Crystal  Space group  Method  Result
La₂Ni₃RhSn₄  P4̄m2  r²SCAN  states at the Fermi level per eV per atom of its element (La 5d) 0.72; states at the Fermi level per eV per atom of its element (La 4f) 0.081; states at the Fermi level per eV per atom of its element (Ni 3d) 0.48; states at the Fermi level per eV per atom of its element (Rh 4d) 0.63; states at the Fermi level per eV per atom of its element (Sn 5s) 0.031; states at the Fermi level per eV per atom of its element (Sn 5p) 0.35
Ca₃RhIn₂  C2/c  r²SCAN  states at the Fermi level per eV per atom of its element (Ca 3d) 0.25; states at the Fermi level per eV per atom of its element (Rh 4d) 0.41; states at the Fermi level per eV per atom of its element (In 5s) 0.015; states at the Fermi level per eV per atom of its element (In 5p) 0.53